Compound; Symmetry; System; Functional; Calculated band-gap energy [eV]
Cu2CoAg; Pmmm; -; LAK; 0.00
Mg2CdZnO4; P4mm; +1.6% uniaxial strain along [110]; PBE0@PBE; 2.85
In4Se3S; -; sheet; SCAN; 1.88
Fe3Co2Pt7; P-4m2; -; GGA-PBEsol; 0.00